DFT results

compound, space group, system, functional, ΔH_f [eV/atom]
SrCaMgH₆, P3m1, 1 + 1 superlattice, HSE06, -0.45